{"compound": "elementary step CH3CH2I(ad) → CH2CH2I(ad) + H(ad) on acac-modified Rh(111) (ligand density 1.9 nm⁻²)", "system": "1.57 nm² cell, acac: acetylacetonate", "method": "harmonic transition-state theory on rev-vdW-DF2", "remark": "this method missed its lab check on clean surfaces' barriers; any barrier to entering the layer is left out", "log10 of the reaction probability per collision from the gas (300 °C, if the layer doesn't block it)": -1.5}
{"compound": "WN (tungsten mononitride)", "space_group": "Pm-3m, #221", "system": "one S atom captured by the N monovacancy, S coordinated by 4 W and 8 N", "method": "DFT-r2SCAN", "remark": "rough, from a coarse k-mesh", "relaxation volume [Å³]": 10.3}
{"compound": "β-gallia", "system": "Fe substituting for Ga next to a H interstitial defect, charge 0, spin 2, on the Ga site with 6 O at a mean 2.00 Å, about C1 symmetry, nucleus: H with 1 O at 0.99 Å, part of the defect, 3.01 Å from the atom with the most spin", "method": "r2SCAN on HSE06 geometries", "isotropic ¹H hyperfine coupling a [MHz]": 1.56, "axial ¹H hyperfine coupling b (A∥ = a + 2b) [MHz]": 2.87, "net spin on the atom (in its Voronoi cell) [electrons]": 0.004}
{"compound": "CHNH* → HCN* + H* on the Al-terminated Ni2Al3(10-11) surface", "method": "optB88-vdW//rev-vdW-DF2", "remark": "the same calculation in rev-vdW-DF2 missed its lab check", "activation barrier from the adsorbed reactant [eV]": 1.85}